First-principles data

[r²SCAN+rVV10] RbKAsH (space group Cm): energy separation ΔE to the next valence band = 0.06 eV
[r²SCAN+rVV10] Na2SmTbSe4 (space group P2/m): energy separation ΔE to the next valence band = 0.00 eV
[r²SCAN+rVV10] Cd2PdBr8 (space group C2/m): energy separation ΔE to the next valence band = 0.00 eV
[r2SCAN] GaS2BrO8 (space group C2/m): energy separation ΔE to the next valence band = 0.36 eV
[r²SCAN+rVV10] C11H12N4O3S (space group P-1): energy separation ΔE to the next valence band = 0.27 eV
[r2SCAN] NdTbCu2O2Te2 (space group P4mm): energy separation ΔE to the next valence band = 0.00 eV
[r²SCAN+rVV10] CuIn3Se5 (space group P1): energy separation ΔE to the next valence band = 0.02 eV
[r²SCAN+rVV10] Na2MgZrTe4 (space group P2/m): energy separation ΔE to the next valence band = 0.00 eV
[r2SCAN] LiSr2TcH6 (space group P-3m1): energy separation ΔE to the next valence band = 0.00 eV
[r²SCAN+rVV10] KPb2LaBr8 (space group P2/m): energy separation ΔE to the next valence band = 0.05 eV
[r²SCAN+rVV10] Ba6ZrS8 (space group Fm-3m): energy separation ΔE to the next valence band = 0.00 eV
[r²SCAN+rVV10] HgAs (space group R-3m): energy separation ΔE to the next valence band = 0.63 eV
[r2SCAN] BiGa2OF7 (space group Imm2): energy separation ΔE to the next valence band = 0.34 eV
[r2SCAN] sodium tetrafluoroaurate(III) (space group I4/mcm): energy separation ΔE to the next valence band = 0.04 eV
[r²SCAN+rVV10] MgIn2Te4 (space group I-42m): energy separation ΔE to the next valence band = 0.00 eV
[r²SCAN+rVV10] C24H42Br2N2S2Si2 (space group P-1): energy separation ΔE to the next valence band = 0.83 eV
[r2SCAN] Ag2HgSnF8 (space group P2/m): energy separation ΔE to the next valence band = 0.05 eV
[r2SCAN] KH3Se2O8 (space group P2_1/c): energy separation ΔE to the next valence band = 0.00 eV
[r2SCAN] YAg3Sc2Se6 (space group C2/m): energy separation ΔE to the next valence band = 0.00 eV
[r2SCAN] TlMgF5 (space group C2/c): energy separation ΔE to the next valence band = 0.00 eV
[r2SCAN] RbGa(SeO4)2 (space group P-3): energy separation ΔE to the next valence band = 0.00 eV
[r²SCAN+rVV10] RbNaTl2I4 (space group P2/m): energy separation ΔE to the next valence band = 0.43 eV
[r2SCAN] lead-tin yellow type I (Pb2SnO4) (space group P4_2/mbc): energy separation ΔE to the next valence band = 0.00 eV
[r²SCAN+rVV10] Ba2ScGaSe5 (space group Cmc2_1): energy separation ΔE to the next valence band = 0.00 eV